Simulation summary

sulvanite-type Cu3VTe4 [P-43m, No. 215], temperature: 600, carriers: electrons, doping: 19 by r²SCAN → AMSET peak σS² along the most favourable axis divided by σS² along the least favourable axis at equal n-type doping and 600 K 1.0, maximum figure of merit zT under electron doping at 600 K using an assumed lattice thermal conductivity 1.39, deformation potential constant E1 for electrons 1.2 eV, electronic relative permittivity εel provided to AMSET 10.7
Cu2SiS3 [Cmc21, No. 36], temperature: 600, carriers: electrons, doping: 19 by r²SCAN → AMSET peak σS² along the most favourable axis divided by σS² along the least favourable axis at equal n-type doping and 600 K 2.1, maximum figure of merit zT under electron doping at 600 K using an assumed lattice thermal conductivity 0.79, deformation potential constant E1 for electrons 3.2 eV, electronic relative permittivity εel provided to AMSET 7.8, AMSET input static dielectric constant ε0 9.6, polar phonon effective energy ħω_eff 50 meV
chalcopyrite CuAlTe2, temperature: 600, carriers: electrons, doping: 19 by r²SCAN → AMSET peak σS² along the most favourable axis divided by σS² along the least favourable axis at equal n-type doping and 600 K 1.4, maximum figure of merit zT under electron doping at 600 K using an assumed lattice thermal conductivity 1.24, deformation potential constant E1 for electrons 2.5 eV, electronic relative permittivity εel provided to AMSET 8.6
LaBO3 [Pnma, No. 62], temperature: 600, carriers: electrons, doping: 19 by r²SCAN → AMSET peak σS² along the most favourable axis divided by σS² along the least favourable axis at equal n-type doping and 600 K 2.8, maximum figure of merit zT under electron doping at 600 K using an assumed lattice thermal conductivity 0.02, deformation potential constant E1 for electrons 4.1 eV, electronic relative permittivity εel provided to AMSET 3.6, AMSET input static dielectric constant ε0 14.1, polar phonon effective energy ħω_eff 52 meV